Calculated properties

PBEsol gives a neutral iridium vacancy defect (Vac_Ir) in CaIr₂Zn₄ [I4/mmm, tetragonal] (28-atom host supercell, chemical potentials taken from the elemental phases) a formation energy E_f of 1.91 eV.
OFR2 predicts that a neutral yttrium antisite on the gallium site (Y_Ga) in GaIr₃Y₂ [R-3m, rhombohedral] (48-atom host supercell, chemical potentials taken from the elemental phases) (remark: doubtful: it includes the strain energy of another functional's geometry) has a formation energy E_f of 1.49 eV.
r²SCAN+SOC gives a neutral N vacancy (next to 4 Al) in GaAl3N2As2 [Pm] (32-atom cell, from the pure elements) (remark: doubtful: it includes the strain energy of another functional's geometry) a formation energy E_f of 4.08 eV.
PBEsol gives a neutral aluminum antisite on the lanthanum site (Al_La) in Al₃InLa₂Pd₄ [C222, orthorhombic] (30-atom host supercell, chemical potentials taken from the elemental phases) (remark: doubtful) a formation energy E_f of 2.59 eV.
TM predicts that a neutral aluminum vacancy defect (Vac_Al) in a sheet of AlNaP₂Se₆ (40-atom host supercell, chemical potentials taken from the elemental phases) (remark: doubtful: it includes the strain energy of another functional's geometry) has a formation energy E_f of 5.01 eV.
PBEsol predicts that a neutral Br vacancy (site 1 of 2) in KNaSr2Br6 [R3] (30-atom cell, from the pure elements) has a formation energy E_f of 4.18 eV.
PBEsol predicts that a neutral Ni vacancy in TaNbNi [Fmmm] (36-atom cell, from the pure elements) has a formation energy E_f of 2.63 eV.
PET-OMat-S (machine-learned potential) gives a neutral native silicon interstitial (Siᵢ) in AsC₂SiTi₄ [P-6m2, hexagonal] (32-atom host supercell, chemical potentials taken from the elemental phases) a formation energy E_f of 0.60 eV.